Computed values

AsNb4O16P3 in P1, No. 1 was studied in GGA-PBEsol, where its P–neighbour distance averaged over the 3 closest atoms equals 1.704 Å.